Task: estimate the r2SCAN meta-GGA result for F on O's site in amorphous InGaZnO4 (cooled at 3 K/ps) (mean over sites, Fermi level at the conduction band minimum, against ½F2 and ½O2) (remark: a learned potential made the glass; not checked against measurements; some sites trap no further electrons).
Answer: formation energy (charge +1) -0.93 eV

Q: What does DD-PBE0 give for Cl interstitial in amorphous In-Zn-O (In:Zn = 2:1) (mean over sites, Fermi level at the conduction band minimum, against ½Cl2) (remark: a learned potential made the glass; not checked against measurements)?
A: The formation energy (charge -1) is -0.71 eV.

Q: What does optB88-vdW//rev-vdW-DF2 give for CoCl on Co(0001) (remark: the same calculation in rev-vdW-DF2 missed its lab check)?
A: The formation energy (against Co(s), HCl(g) and H2(g)) is -0.46 eV.

Q: What does HSE06 hybrid DFT give for oxygen vacancy near the a-HfO₂/a-In₃GaZn₂O₈ interface (5.5 Å into the amorphous HfO2 from interface 2, at a site bonded to 3 Hf, Fermi level at the VBM of amorphous In3GaZn2O8, against O2 molecules) (remark: one site in one model; not converged with the cell's size; a lower structure may be missing; not checked against measurements)?
A: The formation energy (charge +2) is -2.03 eV.

Task: estimate the r²SCAN+rVV10//rev-vdW-DF2 result for adsorbed OH on Si-terminated C54-TiSi₂(111) (remark: the same calculation in rev-vdW-DF2 missed its lab check).
Answer: formation energy (against H2O(g) and H2(g)) -0.92 eV

Q: What does r²SCAN+rVV10//rev-vdW-DF2 give for CCHCHCHC on Ir(211) (remark: the same calculation in rev-vdW-DF2 missed its lab check)?
A: The formation energy (against CH4(g) and H2(g)) is 4.76 eV.

Task: estimate the RPBE//rev-vdW-DF2 result for Ti(CH3CH(CH3)O)3 adsorbed on Al-terminated Al3Ti(110) (remark: the same calculation in rev-vdW-DF2 missed its lab check).
Answer: formation energy (against Ti(s), CH4(g), H2O(g) and H2(g)) 4.16 eV

Task: estimate the RPBE//rev-vdW-DF2 result for Al(dmap)I adsorbed on Al-terminated θ-CuAl2(001) (dmap: 1-dimethylamino-2-propoxide) (remark: the same calculation in rev-vdW-DF2 missed its lab check).
Answer: formation energy (against Al(s), CH4(g), H2O(g), NH3(g), HI(g) and H2(g)) 2.92 eV